Crystal & Symmetry & Functional & Result & measured \\
\hline
Al5Rh & Pmma, #51 & r²SCAN & unscreened plasma energy of the conduction electrons 5.72 eV; minimum Drude plasma frequency over polarization directions 4.76 eV; first (lowest) plasmon energy 17.24 eV; −ε′/ε″ (633 nm) 0.21; solar absorptance α_s (opaque) 30 %; daylight transmittance of a 10 nm film 11 % & - \\
Ir3Nb2Ti & Cmmm, #65 & r²SCAN & unscreened plasma energy of the conduction electrons 5.44 eV; minimum Drude plasma frequency over polarization directions 4.26 eV; first (lowest) plasmon energy 13.03 eV; solar absorptance α_s (opaque) 39 %; daylight transmittance of a 10 nm film 13 %; spectral extent of optical hyperbolicity 0.00 eV & - \\
Sc2As & P-62m, #189 & r²SCAN & unscreened plasma energy of the conduction electrons 1.76 eV; minimum Drude plasma frequency over polarization directions 1.32 eV; first (lowest) plasmon energy 9.57 eV; −ε′/ε″ (633 nm) 0.08; solar absorptance α_s (opaque) 54 %; daylight transmittance of a 10 nm film 42 % & - \\
YPt6In & P4/mmm & r²SCAN & unscreened plasma energy of the conduction electrons 4.46 eV; minimum Drude plasma frequency over polarization directions 4.24 eV; first (lowest) plasmon energy 21.82 eV; solar absorptance α_s (opaque) 40 %; daylight transmittance of a 10 nm film 14 %; spectral extent of optical hyperbolicity 0.00 eV & - \\
Ag2LaCa & P4/mmm, #123 & r²SCAN & unscreened plasma energy of the conduction electrons 4.91 eV; minimum Drude plasma frequency over polarization directions 4.77 eV; first (lowest) plasmon energy 10.33 eV; −ε′/ε″ (633 nm) 0.28; solar absorptance α_s (opaque) 38 %; daylight transmittance of a 10 nm film 42 % & - \\
Sn2IrBaGe & I4mm, #107 & r²SCAN & unscreened plasma energy of the conduction electrons 3.50 eV; minimum Drude plasma frequency over polarization directions 3.16 eV; first (lowest) plasmon energy 13.01 eV; −ε′/ε″ (633 nm) 0.06; solar absorptance α_s (opaque) 44 %; daylight transmittance of a 10 nm film 27 % & - \\
SnCu2Y2Si & P-6m2, #187 & r²SCAN & unscreened plasma energy of the conduction electrons 2.90 eV; minimum Drude plasma frequency over polarization directions 1.69 eV; first (lowest) plasmon energy 14.11 eV; −ε′/ε″ (633 nm) 0.50; solar absorptance α_s (opaque) 46 %; daylight transmittance of a 10 nm film 40 % & - \\
Sc2IrCu & P4/mmm & r²SCAN & unscreened plasma energy of the conduction electrons 5.31 eV; minimum Drude plasma frequency over polarization directions 4.67 eV; first (lowest) plasmon energy 13.20 eV; −ε′/ε″ (633 nm) 0.09; solar absorptance α_s (opaque) 43 %; daylight transmittance of a 10 nm film 38 % & - \\
Al2CoTa & P4/mmm, #123 & r²SCAN & unscreened plasma energy of the conduction electrons 4.17 eV; minimum Drude plasma frequency over polarization directions 2.95 eV; first (lowest) plasmon energy 19.89 eV; solar absorptance α_s (opaque) 43 %; daylight transmittance of a 10 nm film 25 %; spectral extent of optical hyperbolicity 0.00 eV & - \\
Zr3AsN & Cmcm & r²SCAN & unscreened plasma energy of the conduction electrons 3.15 eV; minimum Drude plasma frequency over polarization directions 2.33 eV; first (lowest) plasmon energy 18.82 eV; −ε′/ε″ (633 nm) 0.07; solar absorptance α_s (opaque) 44 %; daylight transmittance of a 10 nm film 24 % & - \\
Zn6NbHf2 & P6/mmm, #191 & r²SCAN & unscreened plasma energy of the conduction electrons 3.61 eV; minimum Drude plasma frequency over polarization directions 3.09 eV; first (lowest) plasmon energy 15.94 eV; solar absorptance α_s (opaque) 47 %; daylight transmittance of a 10 nm film 26 %; spectral extent of optical hyperbolicity 0.00 eV & - \\
GaAuPdMg & F-43m, #216 & r²SCAN & unscreened plasma energy of the conduction electrons 8.03 eV; first (lowest) plasmon energy 2.24 eV; width of the transparency window above the plasmon 0.00 eV; −ε′/ε″ (633 nm) 2.9; solar absorptance α_s (opaque) 25 %; daylight transmittance of a 10 nm film 61 % & - \\
PtFeZr4 & I422, #97 & r²SCAN & unscreened plasma energy of the conduction electrons 2.45 eV; minimum Drude plasma frequency over polarization directions 2.25 eV; first (lowest) plasmon energy 15.61 eV; −ε′/ε″ (633 nm) 0.29; solar absorptance α_s (opaque) 36 %; daylight transmittance of a 10 nm film 23 % & - \\
Ga3Ru2Y & Cmcm, #63 & r²SCAN & unscreened plasma energy of the conduction electrons 3.70 eV; minimum Drude plasma frequency over polarization directions 3.09 eV; first (lowest) plasmon energy 17.01 eV; −ε′/ε″ (633 nm) 0.37; solar absorptance α_s (opaque) 42 %; daylight transmittance of a 10 nm film 34 % & - \\
HfAu5 & Cmmm & r²SCAN & unscreened plasma energy of the conduction electrons 5.39 eV; minimum Drude plasma frequency over polarization directions 4.35 eV; first (lowest) plasmon energy 11.41 eV; −ε′/ε″ (633 nm) 0.07; solar absorptance α_s (opaque) 40 %; daylight transmittance of a 10 nm film 34 % & - \\
Al2ScY & Fm-3m, #225 & r²SCAN & unscreened plasma energy of the conduction electrons 3.30 eV; first (lowest) plasmon energy 14.12 eV; solar absorptance α_s (opaque) 43 %; daylight transmittance of a 10 nm film 16 %; average interband ε₂ between 800 and 2500 nm 21 & - \\
Ga5CoU & P4/mmm, #123 & r²SCAN & unscreened plasma energy of the conduction electrons 3.14 eV; minimum Drude plasma frequency over polarization directions 2.85 eV; first (lowest) plasmon energy 15.04 eV; solar absorptance α_s (opaque) 44 %; daylight transmittance of a 10 nm film 17 %; spectral extent of optical hyperbolicity 0.00 eV & - \\
La3Pt4Al4 & Immm & r²SCAN & unscreened plasma energy of the conduction electrons 3.49 eV; minimum Drude plasma frequency over polarization directions 3.05 eV; first (lowest) plasmon energy 13.79 eV; −ε′/ε″ (633 nm) 0.14; solar absorptance α_s (opaque) 44 %; daylight transmittance of a 10 nm film 31 % & - \\
Pt4RhNb & Cmmm, #65 & r²SCAN & unscreened plasma energy of the conduction electrons 4.68 eV; minimum Drude plasma frequency over polarization directions 3.65 eV; −ε′/ε″ (633 nm) 0.03; solar absorptance α_s (opaque) 34 %; daylight transmittance of a 10 nm film 10 %; average interband ε₂ between 800 and 2500 nm 49 & - \\
MgSc2C & R-3m, #166 & r²SCAN & unscreened plasma energy of the conduction electrons 2.15 eV; minimum Drude plasma frequency over polarization directions 1.38 eV; first (lowest) plasmon energy 12.20 eV; solar absorptance α_s (opaque) 46 %; daylight transmittance of a 10 nm film 28 %; spectral extent of optical hyperbolicity 0.00 eV & - \\
GaZnPt2Y & I-4m2, #119 & r²SCAN & unscreened plasma energy of the conduction electrons 5.66 eV; minimum Drude plasma frequency over polarization directions 5.07 eV; first (lowest) plasmon energy 13.54 eV; −ε′/ε″ (633 nm) 0.83; solar absorptance α_s (opaque) 33 %; daylight transmittance of a 10 nm film 44 % & - \\
Be13U & Fm-3c, #226 & r²SCAN & unscreened plasma energy of the conduction electrons 2.31 eV; first (lowest) plasmon energy 17.58 eV; solar absorptance α_s (opaque) 43 %; daylight transmittance of a 10 nm film 27 %; average interband ε₂ between 800 and 2500 nm 42 & plasma energy 5.9 eV (free-carrier plasma energy, reflectivity) \\
AgIrSrGe & P4/nmm, #129 & r²SCAN & unscreened plasma energy of the conduction electrons 4.13 eV; minimum Drude plasma frequency over polarization directions 3.01 eV; first (lowest) plasmon energy 12.51 eV; −ε′/ε″ (633 nm) 0.31; solar absorptance α_s (opaque) 50 %; daylight transmittance of a 10 nm film 39 % & - \\
CsCl-type ThAs & - & r²SCAN & unscreened plasma energy of the conduction electrons 4.20 eV; first (lowest) plasmon energy 9.61 eV; solar absorptance α_s (opaque) 55 %; daylight transmittance of a 10 nm film 31 %; average interband ε₂ between 800 and 2500 nm 12 & - \\